SCAN+rVV10 predicts that AlCu3Ru (space group I4mm) (using the CoCu3Al cell parameters) has a density of states within about 0.2 eV of the Fermi level of 0.660 states/eV per atom. r²SCAN predicts that ordered Mg4Ag3Al0.5Ga0.5 (space group I4/mmm) has a formation energy of -0.2 eV/atom. SevenNet-l3i5 (machine-learned potential) predicts that ordered La2Rh2Al0.5In0.5 (space group C2/m) (remark: without LO-TO splitting) has a highest zone-center phonon of 331 cm-1. BEEF-vdW gives Ni3CoPd2Ir2Si4 (space group Amm2) (remark: doubtful: it includes the strain energy of another functional's geometry) an energy relative to the Fmm2 order of 3.964 meV/atom. r2SCAN+D3(BJ) gives VMo3S2Se6 (space group Pm) (ε_biax = +2.4% in the (001) plane) a longest distance from V to its first shell of neighbours of 2.501 Å and a strain normal to the (001) plane of -1.128 %. rev-vdW-DF2 predicts that PtSnS4 (space group P3m1) has a lattice constant a of 3.621 Å, a lattice constant c of 11.15 Å, a density of 5.800 g/cm³, a mean distance to the nearest neighbour of 2.493 Å, a shortest distance from Pt to its first shell of neighbours of 2.411 Å and a longest distance from Pt to its first shell of neighbours of 2.415 Å. GGA-PBEsol gives CrMn4Si3 (space group I4/mcm) a calculated band gap of 0.0 eV. HSE06 predicts that Cu7Nb (space group Fm-3m) (remark: doubtful) has a lowest optical phonon at the zone centre (negative if imaginary) of 69.33 cm⁻¹.